Calculated properties

- RhSiSb (space group P1): r²SCAN+rVV10 volume 19.0 Å³ per atom
- AlTa₃N₆ (space group Ibca): r2SCAN volume 11.2 Å³ per atom
- Fe₂OCl₄ (space group Pnnm): r²SCAN+U+rVV10 volume 22.8 Å³ per atom
- YHfSnN₃ (space group P4/nmm): r²SCAN+rVV10 volume 14.5 Å³ per atom
- CsBeVS₃ (space group Pnma): r2SCAN volume 22.5 Å³ per atom
- AlTiTaO₆ (space group P2₁2₁2): r2SCAN volume 10.1 Å³ per atom
- AcFeSiH (space group P4/nmm): r2SCAN volume 18.2 Å³ per atom
- RbInTe₂ (space group C2/c): r²SCAN+rVV10 volume 40.6 Å³ per atom